DFT results

At the transition-state theory on rev-vdW-DF2//r²SCAN+rVV10 (no better than guessing on published processes) level, the initial uptake of bis(cyclopentadienyl)ruthenium with no inhibitor on (100)-oriented Si substrate (2×1, every dimer atom bonded to one Cl) relative to an amorphous SiO₂ substrate (4.1 OH/nm²) (10 Pa precursor partial pressure) (remark: this method missed its lab check on sticking probabilities; first steps on ideal surfaces, not a film's selectivity; one patch of a glass that a learned potential made; the limits are for a further step that takes 1 s or no time; the slab has a lower form; this approach missed its lab check on selectivity; uptake on Cl-terminated Si may be too high) shows a lower limit of log10 of the uptake rate on Cl-terminated Si over that on SiO2 (150 °C) of -32.7, a lower limit of log10 of the uptake rate on Cl-terminated Si over that on SiO2 (250 °C) of -27.5, a lower limit of log10 of the uptake rate on Cl-terminated Si over that on SiO2 (350 °C) of -24.2, a upper limit of log10 of the uptake rate on Cl-terminated Si over that on SiO2 (150 °C) of -24.3, a upper limit of log10 of the uptake rate on Cl-terminated Si over that on SiO2 (250 °C) of -20.7 and a upper limit of log10 of the uptake rate on Cl-terminated Si over that on SiO2 (350 °C) of -18.2.